Calculated properties

Pca2_1 HfO₂ (101) slab in vacuum (12 cation layers), c-axis polarization, 36 Å² cell, 3 H₂O added to each surface, 1 H⁺ relocated from the positively poled to the negatively poled surface by r2SCAN+rVV10 (remark: not checked against measurements; the bare film is only metastable) -> change in total energy per cell when the adsorbate-free film takes up H₂O (negative if stabilizing) -11.787 eV
first intermediate along the reaction coordinate for breaking the Si-N bond of Si(OH)₃-NHSiH₃ (a cluster representing silicon nitride) with OH⁻ in aqueous medium, 6 further explicit waters, etchant at 1 mol/L, associative path; at this point: adduct by ωB97M-V/SMD//B3LYP-D4 -> Si–N(leaving group) Wiberg bond index 0.73, IAO partial charge of the central Si 1.81 e, IAO charge on the leaving N -1.18 e
lone CO molecule on free-standing 2D h-BN with an 16-atom vacancy of four rings in a pyrene arrangement, the pore rim of 10 atoms each carrying one H, in its physisorption well on the upper side, the relaxed defect's two sides differing and one being called the upper by r2SCAN+rVV10 -> molecular O-C bond length 1.135 Å, largest atomic shift in the 2D host lattice 0.53 Å, total spin moment M_s 0.00 μ_B
wurtzite GaN (space group P63mc), Gd on Ga's site, neutral by PBEsol (partly with r2SCAN force constants) + T-matrix (remark: not checked against measurements; from a small supercell, whose images affect the defect strongly) -> first (lowest) phonon-scattering resonance frequency, from phase shifts, whether sharp or broad 2.5 THz
amorphous In-Ga oxide (In:Ga = 3:1), In atom (bonded to 6 O; 3.89 Å from the defect) at an O vacancy holding two H (charge 0; as two H on metals; the missing O was bonded to 3 In and 1 Ga; nearest metals Ga at 2.1 Å, In at 2.2 Å, In at 2.2 Å, In at 2.3 Å and In at 3.6 Å) by r²SCAN (remark: not checked against measurements; a learned potential made the glass; with the core hole its sign may differ) -> initial-state indium 1s core-electron binding energy minus its mean value in the film without defects 0.20 eV, initial-state chemical shift of the In 1s XPS binding energy from the same atom's defect-free value -0.08 eV
Ti at the coincidence interface of W(001) with TiN(001), one solute atom per 0.80 nm², matched at 8:9 surface cells, rotated by 45°, TiN strained by -0.2% and -0.2% by r²SCAN (remark: not checked against measurements; an idealized interface, with no sites tried inside the TiN) -> energy change on moving the solute from a substitutional site in bulk W to the most stable segregation site -0.34 eV
decomposition of adsorbed RhCl(PF3)2 to adsorbed RhCl(PF3) and adsorbed PF3 on Rh(211) with 7.9 preadsorbed O atoms per nm², lateral cell area: 1.78 nm² by rev-vdW-DF2 (remark: this method missed its lab check on clean surfaces' barriers; the barrier may be far too high, as the path may not begin at the reactant's lowest pose; the layer rearranges into a higher form than its reference, and a lower one may exist) -> saddle-point energy with respect to the gaseous reactant -2.25 eV
amorphous InGaZnO_x (In/Ga/Zn molar ratio 2/1/3), O atom (bonded to 4 Zn at 1.85 to 2.03 Å), undefected host, quenched structure no. 5 by r2SCAN with semicore states (remark: such values missed their lab check; a learned potential made the glass; the sign means little, as η is near 1) -> ¹⁷O quadrupole coupling C_Q (eQV_zz/h) 1.85 MHz
a-InGaZnO₄ (cooling rate 270 K/ps), Zn atom (neighbours O at 1.90, 2.00 and 2.04 Å; H at 1.66 Å; nearest metal Ga at 2.80 Å; 1.66 Å from the defect) at an O vacancy with one H 3.5 Å away (charge -1; as H on metal; the missing O was bonded to 1 In and 3 Zn; the metals nearest to the vacant site are In at 1.6 Å, In at 1.8 Å, Zn at 2.0 Å, Zn at 3.6 Å and In at 3.9 Å) by r²SCAN (remark: such values missed their lab check; a learned potential made the glass; metals trap two of the electrons, and in HSE06 such forms are almost never as stable as charge +1; includes a lasting rearrangement of the glass) -> zinc-67 quadrupolar coupling C_Q -21.2 MHz, quadrupolar asymmetry 0.40
joint attack of HF and H₃O⁺ on Si(OH)₃-OGa(OH)₂(H₂O) (a cluster representing gallium silicate) that breaks the Si–O bond in water, 3 additional explicit water molecules, 1 M preassociated etchant, associative pathway by ωB97M-V/C-PCM//B3LYP-D4 (remark: this method missed its lab check; includes the metal's uptake of water; the metal may hold too few waters; forms with a further bridge, which can be much lower, were left out) -> Gibbs free energy of association of the separated reactants into the reactant complex at 25 °C -59.8 kJ/mol, G_rel of the 1st TS (forming Si–F bond, 25 °C, zero at separated reactants) -12.4 kJ/mol, relative free energy ΔG of the adduct IM1 at 25 °C (separated reactants taken as zero) -24.7 kJ/mol, Gibbs free energy of TS2 (2 H transfers) relative to the separated reactants at 25 °C -10.5 kJ/mol, Gibbs free energy of the second intermediate (adduct) relative to the separated reactants at 25 °C -32.4 kJ/mol, Gibbs free energy of TS3 (H transfer) relative to the separated reactants at 25 °C 3.7 kJ/mol
gaseous SnMe(vinyl), name: methyl(vinyl)tin by G0W0@ωB97X-D3(BJ)//ωB97X-D3(BJ) (remark: not checked against measurements) -> electron binding energy of occupied level 2, numbered downward from the highest with degenerate levels taken together 9.9 eV, electron binding energy of occupied level 3, numbered downward from the highest with degenerate levels taken together 10.2 eV, electron binding energy of occupied level 4, numbered downward from the highest with degenerate levels taken together 13.4 eV, electron binding energy of occupied level 5, numbered downward from the highest with degenerate levels taken together 13.8 eV, electron binding energy of occupied level 6, numbered downward from the highest with degenerate levels taken together 14.6 eV, electron binding energy of occupied level 7, numbered downward from the highest with degenerate levels taken together 15.8 eV
conversion of surface-bound NH₃ to surface-bound NH₂ and one H adatom on Ru(101̄5) with acac preadsorbed at an areal density of 1.8 nm⁻², 1.69 nm² cell, acac: acetylacetonate by harmonic transition-state theory on RPBE//rev-vdW-DF2 -> log10 k_fwd (s⁻¹) at 200 °C 1.1, log10 k_fwd (s⁻¹) at 300 °C 3.1, log10 k_fwd (s⁻¹) at 400 °C 4.6, log10 k_b (s⁻¹ per site, unit coverages) at 300 °C 1.3
zinc blende ZnS with Mg on 8.33% of the cation sites, stress-free, one quasi-random Zn44Mg4S48 cell by r2SCAN+rVV10 -> effective coordination number of Zn 4.0, average bond length of Zn 2.328 Å, effective coordination number of Mg 4.0, average bond length of Mg 2.415 Å, effective coordination number of S 4.0, average bond length of S 2.334 Å
chlorine incorporated in place of oxygen in an amorphous Ga-Zn-O network (Ga-to-Zn ratio of 1 to 1), charge +1, as a chloride ion, with Cl bonded to Zn at 2.28 Å, Ga at 2.39 Å, Zn at 2.54 Å by r²SCAN (remark: a learned potential made the glass) -> highest harmonic LVM wavenumber of the defect in a rigid host 271 cm⁻¹, QTAIM charge of that Cl atom -0.65 e
amorphous In-Ga mixed oxide with a molar In-to-Ga ratio of 1:1, O atom (bonded to 2 In and 1 Ga at 1.82 to 2.09 Å), undefected host, quenched structure no. 7 by r2SCAN with semicore states (remark: such values missed their lab check; a learned potential made the glass) -> ¹⁷O quadrupole coupling C_Q (eQV_zz/h) 4.50 MHz
GaF3(01-12) at its sixfold site, reaction Ga* + 3 F* + 2 SiBr4(g) → Ga vacancy + GaFBr2(g) + 2 SiFBr3(g) at a top Ga atom (originally bonded to 6 F), 2.01 nm² cell by ωB97M-V//r2SCAN+rVV10 (remark: r2SCAN+rVV10 missed its lab check on which materials etch) -> energy of the overall reaction per atom removed 2.22 eV
C (space group Fd-3m), Si on C's site next to interstitial C, charge +1, spin 1/2, about Cs symmetry, nucleus: C with 3 C at 1.40 to 1.49 Å and 1 Si at 1.78 Å, 2.12 Å from the atom with the most spin by HSE -> smallest-magnitude principal component of the carbon-13 HFC tensor 82.4 MHz, principal ¹³C hyperfine coupling constant of intermediate magnitude 86.0 MHz, largest-magnitude principal component of the carbon-13 HFC tensor 119 MHz, core-polarization correction to the ¹³C Fermi-contact hyperfine coupling -11.1 MHz
cleavage of the Ta–O bond by aqueous OH⁻ in the TaO(OH)₂-OTaO(OH)₂ cluster model of Ta₂O₅, hydrolytic pathway, 1 M etchant, 2 added explicit waters by PBE0-D3(BJ)/SMD//B3LYP-D4 (remark: this method missed its lab check; includes the metal's uptake of water; the metal may hold too few waters; forms with a further bridge, which can be much lower, were left out) -> Gibbs free energy of association of the separated reactants into the reactant complex at 25 °C -104.2 kJ/mol, ΔG_PC relative to isolated reactants (T = 25 °C) -62.4 kJ/mol
Sn(C₂O₄)(OH)⁻ (aq), distorted trigonal pyramidal, singlet, ligand bound by 2 carboxyl O; ligand, in any protonation state: oxalate by ωB97M-V/SMD//B3LYP-D4 with no outer waters -> IAO charge on Sn 1.14 e, intrinsic atomic orbital charge on the oxalate ligand -1.53 e, sum of IAO atomic charges over the OH ligand -0.61 e, intrinsic atomic orbital (IAO) charge of the most positive hydrogen 0.381 e
gaseous InH3(C2H4), name: (ethylene)trihydridoindium by G0W0@ωB97X-D3(BJ)//ωB97X-D3(BJ) (remark: not checked against measurements) -> electron binding energy of occupied level 2, numbered downward from the highest with degenerate levels taken together 11.3 eV, electron binding energy of occupied level 3, numbered downward from the highest with degenerate levels taken together 14.0 eV, electron binding energy of occupied level 4, numbered downward from the highest with degenerate levels taken together 14.4 eV, electron binding energy of occupied level 5, numbered downward from the highest with degenerate levels taken together 15.8 eV, electron binding energy of occupied level 6, numbered downward from the highest with degenerate levels taken together 17.3 eV, electron binding energy of occupied level 7, numbered downward from the highest with degenerate levels taken together 20.5 eV
rhombohedral LaAlO₃ (space group R3̄c), Bi incorporated on the Al sublattice, net magnetization 0 μB (q = +2), 1 μB (q = +1) by DD-r2SCAN (remark: one charge is never the lowest (negative U)) -> (+2/+1) defect level above the top of the valence band 3.59 eV, (+2/+1) defect level below the bottom of the conduction band 2.66 eV
amorphous InGaZnO_x (In/Ga/Zn molar ratio 1/1/2), O atom (neighbours Ga at 1.82 Å (which has 4 O), Zn at 1.93 Å (4 O), In at 2.17 Å (4 O); 3.04 Å from the defect) at an O vacancy holding one H (charge 0; as H on metal; the missing O was bonded to 1 In and 2 Zn; nearest metals Zn at 1.7 Å, Zn at 2.0 Å, In at 2.3 Å, Zn at 3.0 Å and Zn at 3.1 Å) by HSE06 on r2SCAN geometries (remark: not checked against measurements; a learned potential made the glass; this form is never the stable one in HSE06) -> ¹⁷O isotropic hyperfine coupling constant -97.0 MHz, ¹⁷O hyperfine coupling A_xx (smallest-magnitude principal value) -76.0 MHz, intermediate-magnitude principal value of the ¹⁷O hyperfine tensor -76.0 MHz, ¹⁷O HFC tensor principal value of greatest magnitude -139 MHz
Ta_i in amorphous SiO₂, +1 charge state, average over supercells by r²SCAN (remark: a learned potential made the glass; an electronic state is unsure) -> atoms-in-molecules charge of Ta at the migration TS 1.42 e, N↑ − N↓ at the saddle point of migration 1 μ_B, closest-atom distance from Ta in the transition-state configuration for migration 1.88 Å, E_strain(TS) of the amorphous host, migration 6.67 eV
alpha-quartz SiO2 (space group P3221), Ga on Si's site next to interstitial Cu, charge -1, spin 1/2, about C1 symmetry, nucleus: Ga with 4 O at 1.77 to 1.85 Å, part of the defect, 2.82 Å from the atom with the most spin by HSE (remark: this charge is never the stable one; the isotropic part lacks core polarization) -> A_iso(⁶⁹Ga) 7.04 MHz, axial hyperfine coupling constant b of ⁶⁹Ga (with A∥ = a + 2b) 0.27 MHz